Within WC, ferroelectric orthorhombic HfO2 ((010) biaxial strain, ε = +1.6%) is found to have a theoretical E_gap of 4.25 eV. Experimentally, unstrained HfO2 (phase not stated) has a band gap of 5.6 eV.